Computed values

scalar-relativistic r2SCAN gives an isolated pair of neutral Co and Sb atoms (lowest electronic state found, relative to the separate atoms) (remark: not checked against measurements; r2SCAN's free Co atom has a configuration that isn't the lowest in CCSD(T)) a V(r = 1 Å) of 158.8 eV, a V(r = 1.1 Å) of 99.38 eV, a V(r = 1.2 Å) of 62.42 eV, a V(r = 1.3 Å) of 39.89 eV, a V(r = 1.4 Å) of 25.33 eV and a V(r = 1.5 Å) of 15.45 eV.
r2SCAN meta-GGA predicts that Mg at the Σ3 symmetric tilt boundary with (112) boundary plane and [1-10] tilt axis in fcc Rh (Rh-site substitution, d = 3.6 Å from the GB plane, GB area per solute 0.71 nm²) (remark: this method missed its lab check) has an E$_{seg}$ vs. substitutional solute in bulk Rh (E$_{seg}$ < 0: segregation favored) of -0.07 eV.
LAK on r2SCAN geometries predicts that a Ga atom (bonded to 4 O; 3.63 Å from the defect) at an O vacancy (charge +2; the missing O was bonded to 3 In; nearest metals In at 2.2 Å, In at 2.9 Å, In at 3.0 Å, Zn at 3.1 Å and Ga at 3.6 Å) in amorphous InGaZnO_x (In/Ga/Zn molar ratio 2/1/2) (remark: such values missed their lab check; a learned potential made the glass) has a ⁷¹Ga C_Q of 16.3 MHz.
rev-vdW-DF2 gives CH$_3$NCH on Mo(321) a net QTAIM charge on the adsorbate of -1.00 e, a ΔΦ$_{ads}$ at an area of 1.11 nm² per adsorbate of -0.55 eV and a highest harmonic vibrational frequency of the adsorbate of 2998 cm⁻¹.
DFT (PBEsol) gives rutile-structured TiO$_2$ with 1 calcium substituted for titanium and 2 interstitially incorporated hydrogen per 16 formula units (lowest-energy arrangement identified, zero stress, space group P1, ideal rutile cell setting with a ≤ b) (remark: not checked against measurements; the rutile cell can't hold a distortion that may lower it; undoped rutile TiO2 comes out much too soft; includes local shifts around the defects) a mean polar displacement Δ_Ti along a of 0.007 Å, a mean Ti polar displacement along the b axis of 0.032 Å, a site-averaged Ti polar displacement δ$_c$ of 0.004 Å and a polarization estimated from nominal ionic charges of 6.4 μC/cm².
HSE06 (relaxed in HSE06) gives chlorine substituting for oxygen in amorphous gallium zinc oxide with Ga:Zn = 2:1 (for E$_F$ at the conduction band minimum and ½Cl$_2$ and ½O$_2$ reservoirs, at the oxygen site formerly bound to gallium at 1.85 and 2.03 Å and zinc at 2.12 and 2.15 Å) (remark: a learned potential made the glass; not checked against measurements; one site in one model) an E$_f$ (q = +1) of 2.02 eV and an E$_f$ (q = -1) of 2.74 eV.
r2SCAN meta-GGA gives wurtzite Al$_{0.75}$Sc$_{0.25}$N doped with 8.33% La on the cation sites ((0001) film, 0% epitaxial strain, one Al$_{32}$Sc$_{12}$La$_4$N$_{48}$ SQS supercell, single-domain state) (remark: the same calculation in r2SCAN+rVV10 missed its lab check) an effective piezoelectric coefficient d$_{33}$,f of a clamped film along the film normal of 9.45 pm/V.
HSE06 ΔSCF on r2SCAN geometries predicts that the Mg$_\text{Si}$-Mg$_\text{Si}$ complex in α-quartz SiO$_2$ (charge -2, atom: O with 1 O at 1.50 Å and 2 Mg at 1.99 to 2.03 Å, 1.7 Å from the defect) (remark: such values missed their lab check) has an O 1s XPS chemical shift relative to the defect-free host of -1.59 eV.
PBE0-D3(BJ) predicts that the gas-phase reaction MgEt2 → MgHEt + C2H4 (remark: not checked against measurements) has a single-step enthalpy barrier at 298 K of 130.0 kJ/mol and an activation entropy ΔS‡ at T = 298 K and p = 1 bar for a single step of -12 J/(mol K).
HISS gives near-interface trivalent germanium (two Ge back bonds, one O back bond), GeO$_2$ on Ge(001) (0.9 Å into the Ge from interface 1, total charge 0, reaction: Ge-H + HF → Ge-F + H2) (remark: one path at one site in one model; not checked against measurements) a ΔE‡ (forward) of 1.95 eV, a back-reaction barrier, E$_b$,rev of 1.90 eV and a ΔE = E$_{final}$ − E$_{initial}$ of 0.05 eV.
HISS predicts that a near-interface N-Al3 dangling bond for Al$_2$O$_3$ on Al$_{0.25}$Ga$_{0.75}$N(0001) (1.1 Å into the Al0.25Ga0.75N from interface 2, the N face, (000-1), of Al0.25Ga0.75N against Al2O3, total charge 0, reaction: N• + H2 → N-H + H) (remark: one path at one site in one model; the H2 is bound to the site; the released atom ends up bonded, not free; not checked against measurements) has an energy of the final state with respect to the neutral dangling bond plus free H$_2$ of -0.09 eV and a ΔE$_{rxn}$ (separated reactants → separated products) of -0.32 eV.
transition-state theory on optB88-vdW//r2SCAN+rVV10 gives ZrCl4 adsorbed on a full inhibitor layer of (dimethylamino)trimethylsilane (bound by SiMe3(NMe2) → SiC5H14N* + ½ H2; 2.0 per nm²), less one molecule per cell, on bare W(110) (1.48 nm² cell, gas at 10 Pa) (remark: not checked against measurements; with estimated vibrations) a log10(equilibrium coverage) of the molecularly adsorbed species at 250 °C, as a fraction of sites and with reactions neglected of 0.0.
ωB97M-V with measured sublimation enthalpies gives the reaction Ru(C2H5)Cp(CO)2(g) + 5 NH3(g) → Ru(s) + C2H4(g) + 5 HCN(g) + 2 CO(g) + 8 H2(g) (remark: this method missed its lab check) a ΔH_298K for the reaction of 9.96 eV.
DD-PBE0 predicts that H at an interstitial site in amorphous In-Ga-Zn oxide (In:Ga:Zn = 1:1:4 at. ratio) (independent structural model 4 with 156 atoms) (remark: a learned potential made the glass; the activation energy is too high, to judge by measurements) has a long-range migration barrier from the lowest-energy site, charge state +1 of 1.19 eV.
r2SCAN meta-GGA gives an O atom (bonded to 1 Ga and 2 Zn; 2.65 Å from the defect) at an O vacancy holding one H (charge -1; as H on metal; the missing O was bonded to 1 In and 3 Ga; nearest metals Ga at 1.8 Å, Ga at 2.2 Å, In at 2.2 Å, Ga at 2.4 Å and Ga at 3.0 Å) in amorphous InGaZnO_x (In/Ga/Zn molar ratio 1/3/2) (remark: such values missed their lab check; a learned potential made the glass; metals trap two of the electrons, and in HSE06 such forms are almost never as stable as charge +1; includes a lasting rearrangement of the glass) a nuclear quadrupole coupling constant C_Q of ¹⁷O of -3.06 MHz and a quadrupolar asymmetry parameter η$_Q$ of 0.85.
HSE06 on r2SCAN geometries predicts that an O atom (bonded to 3 In and 1 Ga; 3.85 Å from the defect) at an O vacancy holding two H (charge 0; as two H on metals; the missing O was bonded to 2 In and 2 Zn; nearest metals Zn at 1.9 Å, In at 2.2 Å, Zn at 2.5 Å, In at 2.5 Å and Zn at 3.0 Å) in amorphous In-Ga-Zn oxide (In:Ga:Zn = 3:1:1) (remark: such values missed their lab check; a learned potential made the glass) has a nuclear quadrupole coupling constant C_Q of ¹⁷O of 3.51 MHz.
PBE0-D3(BJ)//ωB97X-D3(BJ) gives the gas-phase dissociative electron attachment e⁻ + TaCl5(PMe3) → TaCl5⁻ + PMe3 (remark: not checked against measurements) a thermodynamic energy threshold E$_{thr}$ at 0 K of -1.01 eV.
r2SCAN+rVV10 predicts that the reaction Si-O + HF → Si-F + H-O of one molecule with one Si-O bond in porous OSG low-k dielectric (SiCOH) with Si:CH3 = 3:2 (represented by Si$_{27}$C$_{18}$O$_{45}$H$_{54}$) (at one 1.63 Å bond picked for a low product, with the attacked Si bonded to 3 O and 1 C, and the leaving O to 2 Si at an angle of 138° to the bond, before the molecule comes) (remark: the glass is a bond-switching model) has a partial charge of the attacked silicon from Bader analysis of 3.16 e and an atoms-in-molecules (AIM) net charge of the leaving oxygen of -1.64 e.
HSE06 hybrid DFT predicts that the N$_\text{Ga}$ defect in GaN (charge -1, spin 1/2, about Cs symmetry, nucleus: N with 3 Ga at 1.85 to 1.86 Å, 2.65 Å from the atom with the most spin) has a ¹⁴N isotropic hyperfine coupling constant of 13.5 MHz, a ¹⁴N anisotropic hyperfine constant b (A∥ = a + 2b) of 2.83 MHz, a C$_Q$(¹⁴N) of -2.15 MHz, an electric field gradient asymmetry parameter of 0.23, a Voronoi spin population of the atom of 0.052 electrons and a N$_s$↑ − N$_s$↓ in the atom's PAW sphere of 0.005 electrons.
ωB97M-V/SMD//B3LYP-D4 gives the aqueous cleavage of the Si-N bond of Si(NH2)2(OH)-NHSiH3 (a cluster model of silicon nitride) by water (helped by acetic acid) (3 extra explicit H2O, [etchant] = 1 M, associative pathway) (remark: this method missed its lab check; probably overstates the barrier, as another protonated group would leave first; ωB97M-V's Si-N barriers are far below those from measured etch rates) a Gibbs energy of activation at 25 °C taken as the largest increase from the reactants or any preceding minimum of 42.7 kJ/mol and a log10(k$_{Eyring}$/s⁻¹) per bond at 25 °C with 1 mol/L etchant of 5.3.
DFT (PBEsol) gives the Σ59 (7-13)[11-2] symmetric tilt grain boundary in diamond-cubic C (remark: not checked against measurements; the cut leaves faces that lie above the crystal's plain ones) an ideal work of separation of 7.48 J m⁻².
r2SCAN ΔSCF on r2SCAN+rVV10 geometries predicts that a C atom (bonded to 3 F and C; C-F 1.33 to 1.38 Å, C-C 1.51 Å) of intact adsorbed hexafluoroacetylacetone (enol) on amorphous HfO$_2$ bearing 6.7 OH groups per square nanometer (surface coverage 0.84 nm⁻²) (remark: not checked against measurements; one small patch, and a learned potential made the glass; at best metastable, as a reacted form is lower; a bond of the surface opens; less sure, as electrons probably drifted into a level that the hole pulls down) has a ΔBE(C 1s) vs. Hhfac(g) (C bonded to 3 F and C, heavy neighbors at 1.32, 1.34, 1.35, 1.54 Å) of -1.25 eV and a final-state (screening) part of the C 1s shift (relative to C bonded to 3 F and C in gaseous Hhfac, 1.32, 1.34, 1.35 and 1.54 Å from its heavy neighbours) of -1.17 eV.
r2SCAN+rVV10 predicts that the (10-10)-oriented 180° domain wall in Al$_{0.917}$Y$_{0.083}$N with the wurtzite structure (IDB* (zigzag) domain wall, one random supercell of 216 sites, no configurational averaging) has a mean bond distance around Al atoms in the domain interior of 1.901 Å, a mean bond distance around Y atoms in the domain interior of 2.184 Å, a mean bond length d$_{av}$ of Al in the domain-wall layer of 1.896 Å and a mean bond length d$_{av}$ of Y in the domain-wall layer of 2.248 Å.
DFT (PBEsol) predicts that aluminum and fluorine co-doped monoclinic Hf$_{0.5}$Zr$_{0.5}$O$_2$ (P21/c) with cation-site and anion-site dopant fractions of 3.12% and 1.56% respectively (zero pressure, one Zr$_{16}$Hf$_{15}$AlO$_{63}$F SQS) (remark: not checked against measurements) has a ΔE vs. Pca2_1 of -54.5 meV per formula unit.